Calculated properties

NiFe7 (#166), neutral nickel vacancy (V_Ni), 32-atom host supercell, Fe-rich regime | SevenNet-l3i5 (machine-learned potential) | ΔE_f: 0.97 eV